Computed values

| formula | space group | theory | enthalpy of mixing ΔH_mix from the Pmn21 end members Zn2SSe and Mg2SSe [meV/atom] |
|---|---|---|---|
| Mg3ZnS2Se2 | Pm | HSE | 14.71 |